## Nb₂Pd₉Te (No. 123)
r²SCAN results
interband part of Im ε(ω) at a photon energy of 3 eV: 25
interband part of Im ε(ω) at a photon energy of 5 eV: 8.1

## Pd₆Zn₅Sb (No. 65)
r²SCAN results
interband part of Im ε(ω) at a photon energy of 0.5 eV: 91
interband part of Im ε(ω) at a photon energy of 0.75 eV: 61
interband part of Im ε(ω) at a photon energy of 1 eV: 36
interband part of Im ε(ω) at a photon energy of 1.25 eV: 22
interband part of Im ε(ω) at a photon energy of 1.5 eV: 14
interband part of Im ε(ω) at a photon energy of 2 eV: 8.3

## SrPt₂In (No. 51)
r²SCAN results
interband part of Im ε(ω) at a photon energy of 0.5 eV: 40
interband part of Im ε(ω) at a photon energy of 0.75 eV: 31
interband part of Im ε(ω) at a photon energy of 1 eV: 27
interband part of Im ε(ω) at a photon energy of 1.25 eV: 28
interband part of Im ε(ω) at a photon energy of 1.5 eV: 21
interband part of Im ε(ω) at a photon energy of 2 eV: 14

## LaSc3Pt2 (Pmc21)
r²SCAN results
interband part of Im ε(ω) at a photon energy of 0.5 eV: 95
interband part of Im ε(ω) at a photon energy of 0.75 eV: 47
interband part of Im ε(ω) at a photon energy of 1 eV: 26
interband part of Im ε(ω) at a photon energy of 1.25 eV: 23
interband part of Im ε(ω) at a photon energy of 1.5 eV: 25
interband part of Im ε(ω) at a photon energy of 2 eV: 17

## Pd4Pt5Sn4 (I4/m)
r²SCAN results
interband part of Im ε(ω) at a photon energy of 0.5 eV: 60
interband part of Im ε(ω) at a photon energy of 0.75 eV: 44
interband part of Im ε(ω) at a photon energy of 1 eV: 38
interband part of Im ε(ω) at a photon energy of 1.25 eV: 33
interband part of Im ε(ω) at a photon energy of 1.5 eV: 29
interband part of Im ε(ω) at a photon energy of 2 eV: 18

## LaCu13 (Fm-3c)
r²SCAN results
interband part of Im ε(ω) at a photon energy of 0.5 eV: 128
interband part of Im ε(ω) at a photon energy of 0.75 eV: 59
interband part of Im ε(ω) at a photon energy of 1 eV: 31
interband part of Im ε(ω) at a photon energy of 1.25 eV: 22
interband part of Im ε(ω) at a photon energy of 1.5 eV: 17
interband part of Im ε(ω) at a photon energy of 2 eV: 11

## PdPtAl (No. 62)
r²SCAN results
interband part of Im ε(ω) at a photon energy of 3 eV: 11
interband part of Im ε(ω) at a photon energy of 5 eV: 6.1

## HfAgZn₁₁ (No. 12)
r²SCAN results
interband part of Im ε(ω) at a photon energy of 0.5 eV: 74
interband part of Im ε(ω) at a photon energy of 0.75 eV: 61
interband part of Im ε(ω) at a photon energy of 1 eV: 43
interband part of Im ε(ω) at a photon energy of 1.25 eV: 29
interband part of Im ε(ω) at a photon energy of 1.5 eV: 25
interband part of Im ε(ω) at a photon energy of 2 eV: 27

## ThPd₅Cu₂ (No. 139)
r²SCAN results
interband part of Im ε(ω) at a photon energy of 3 eV: 15
interband part of Im ε(ω) at a photon energy of 5 eV: 9.3

## Ca₂Ag₉Sn (No. 166)
r²SCAN results
interband part of Im ε(ω) at a photon energy of 3 eV: 4.7
interband part of Im ε(ω) at a photon energy of 5 eV: 3.4

## Sr₄Au₃In (No. 25)
r²SCAN results
interband part of Im ε(ω) at a photon energy of 0.5 eV: 71
interband part of Im ε(ω) at a photon energy of 0.75 eV: 44
interband part of Im ε(ω) at a photon energy of 1 eV: 29
interband part of Im ε(ω) at a photon energy of 1.25 eV: 18
interband part of Im ε(ω) at a photon energy of 1.5 eV: 13
interband part of Im ε(ω) at a photon energy of 2 eV: 7.3

## ScRuRhIn (No. 47)
r²SCAN results
interband part of Im ε(ω) at a photon energy of 0.5 eV: 42
interband part of Im ε(ω) at a photon energy of 0.75 eV: 26
interband part of Im ε(ω) at a photon energy of 1 eV: 17
interband part of Im ε(ω) at a photon energy of 1.25 eV: 16
interband part of Im ε(ω) at a photon energy of 1.5 eV: 15
interband part of Im ε(ω) at a photon energy of 2 eV: 19

## HfZr2InN (P4/mmm)
r²SCAN results
interband part of Im ε(ω) at a photon energy of 0.5 eV: 69
interband part of Im ε(ω) at a photon energy of 0.75 eV: 38
interband part of Im ε(ω) at a photon energy of 1 eV: 27
interband part of Im ε(ω) at a photon energy of 1.25 eV: 21
interband part of Im ε(ω) at a photon energy of 1.5 eV: 18
interband part of Im ε(ω) at a photon energy of 2 eV: 17

## Sc6Au5Zn (Cmmm)
r²SCAN results
interband part of Im ε(ω) at a photon energy of 0.5 eV: 104
interband part of Im ε(ω) at a photon energy of 0.75 eV: 40
interband part of Im ε(ω) at a photon energy of 1 eV: 18
interband part of Im ε(ω) at a photon energy of 1.25 eV: 11
interband part of Im ε(ω) at a photon energy of 1.5 eV: 9.5
interband part of Im ε(ω) at a photon energy of 2 eV: 7.8

## CaIrPtGe2 (P4/nmm)
r²SCAN results
interband part of Im ε(ω) at a photon energy of 0.5 eV: 32
interband part of Im ε(ω) at a photon energy of 0.75 eV: 48
interband part of Im ε(ω) at a photon energy of 1 eV: 30
interband part of Im ε(ω) at a photon energy of 1.25 eV: 24
interband part of Im ε(ω) at a photon energy of 1.5 eV: 30
interband part of Im ε(ω) at a photon energy of 2 eV: 17

## NiRh₅Pt₄ (No. 123)
r²SCAN results
interband part of Im ε(ω) at a photon energy of 0.5 eV: 229
interband part of Im ε(ω) at a photon energy of 0.75 eV: 100
interband part of Im ε(ω) at a photon energy of 1 eV: 63
interband part of Im ε(ω) at a photon energy of 1.25 eV: 45
interband part of Im ε(ω) at a photon energy of 1.5 eV: 36
interband part of Im ε(ω) at a photon energy of 2 eV: 24

## TiPdZn (P-3m1)
r²SCAN results
interband part of Im ε(ω) at a photon energy of 3 eV: 9.0
interband part of Im ε(ω) at a photon energy of 5 eV: 12

## CaIn₄ (No. 74)
r²SCAN results
interband part of Im ε(ω) at a photon energy of 3 eV: 7.3
interband part of Im ε(ω) at a photon energy of 5 eV: 3.2

## ZrNi₂Sn₂ (No. 129)
r²SCAN results
interband part of Im ε(ω) at a photon energy of 3 eV: 14
interband part of Im ε(ω) at a photon energy of 5 eV: 10

## Hf₃O (No. 182)
r²SCAN results
interband part of Im ε(ω) at a photon energy of 0.5 eV: 38
interband part of Im ε(ω) at a photon energy of 0.75 eV: 28
interband part of Im ε(ω) at a photon energy of 1 eV: 24
interband part of Im ε(ω) at a photon energy of 1.25 eV: 26
interband part of Im ε(ω) at a photon energy of 1.5 eV: 23
interband part of Im ε(ω) at a photon energy of 2 eV: 17

## Ca₃ZnGa₂ (No. 123)
r²SCAN results
interband part of Im ε(ω) at a photon energy of 0.5 eV: 49
interband part of Im ε(ω) at a photon energy of 0.75 eV: 23
interband part of Im ε(ω) at a photon energy of 1 eV: 17
interband part of Im ε(ω) at a photon energy of 1.25 eV: 14
interband part of Im ε(ω) at a photon energy of 1.5 eV: 15
interband part of Im ε(ω) at a photon energy of 2 eV: 8.5

## Sc₃MgS (No. 221)
r²SCAN results
interband part of Im ε(ω) at a photon energy of 0.5 eV: 22
interband part of Im ε(ω) at a photon energy of 0.75 eV: 23
interband part of Im ε(ω) at a photon energy of 1 eV: 25
interband part of Im ε(ω) at a photon energy of 1.25 eV: 20
interband part of Im ε(ω) at a photon energy of 1.5 eV: 19
interband part of Im ε(ω) at a photon energy of 2 eV: 18

## LaPdAu₄ (No. 216)
r²SCAN results
interband part of Im ε(ω) at a photon energy of 3 eV: 7.6
interband part of Im ε(ω) at a photon energy of 5 eV: 7.4

## Sc3IrCu2 (P-3m1)
r²SCAN results
interband part of Im ε(ω) at a photon energy of 3 eV: 8.2
interband part of Im ε(ω) at a photon energy of 5 eV: 11

## In₇Bi (No. 225)
r²SCAN results
interband part of Im ε(ω) at a photon energy of 0.5 eV: 205
interband part of Im ε(ω) at a photon energy of 0.75 eV: 126
interband part of Im ε(ω) at a photon energy of 1 eV: 74
interband part of Im ε(ω) at a photon energy of 1.25 eV: 47
interband part of Im ε(ω) at a photon energy of 1.5 eV: 35
interband part of Im ε(ω) at a photon energy of 2 eV: 22

## Y2Ru2Ga2C (C2/m)
r²SCAN results
interband part of Im ε(ω) at a photon energy of 3 eV: 12
interband part of Im ε(ω) at a photon energy of 5 eV: 7.7

## CaAg₂Al (No. 166)
r²SCAN results
interband part of Im ε(ω) at a photon energy of 3 eV: 4.6
interband part of Im ε(ω) at a photon energy of 5 eV: 4.6

## SrIrGa₃ (No. 107)
r²SCAN results
interband part of Im ε(ω) at a photon energy of 0.5 eV: 52
interband part of Im ε(ω) at a photon energy of 0.75 eV: 40
interband part of Im ε(ω) at a photon energy of 1 eV: 40
interband part of Im ε(ω) at a photon energy of 1.25 eV: 43
interband part of Im ε(ω) at a photon energy of 1.5 eV: 29
interband part of Im ε(ω) at a photon energy of 2 eV: 14

## LaCu3Ni4O12 (Im-3)
r²SCAN+U results
interband part of Im ε(ω) at a photon energy of 3 eV: 5.7
interband part of Im ε(ω) at a photon energy of 5 eV: 3.6

## In₄Sn₅ (No. 12)
r²SCAN results
interband part of Im ε(ω) at a photon energy of 0.5 eV: 145
interband part of Im ε(ω) at a photon energy of 0.75 eV: 84
interband part of Im ε(ω) at a photon energy of 1 eV: 54
interband part of Im ε(ω) at a photon energy of 1.25 eV: 45
interband part of Im ε(ω) at a photon energy of 1.5 eV: 42
interband part of Im ε(ω) at a photon energy of 2 eV: 32

## Ta₁₄WIr (No. 65)
r²SCAN results
interband part of Im ε(ω) at a photon energy of 0.5 eV: 110
interband part of Im ε(ω) at a photon energy of 0.75 eV: 47
interband part of Im ε(ω) at a photon energy of 1 eV: 26
interband part of Im ε(ω) at a photon energy of 1.25 eV: 22
interband part of Im ε(ω) at a photon energy of 1.5 eV: 20
interband part of Im ε(ω) at a photon energy of 2 eV: 18

## La₇Zn (No. 225)
r²SCAN results
interband part of Im ε(ω) at a photon energy of 0.5 eV: 152
interband part of Im ε(ω) at a photon energy of 0.75 eV: 96
interband part of Im ε(ω) at a photon energy of 1 eV: 88
interband part of Im ε(ω) at a photon energy of 1.25 eV: 50
interband part of Im ε(ω) at a photon energy of 1.5 eV: 35
interband part of Im ε(ω) at a photon energy of 2 eV: 21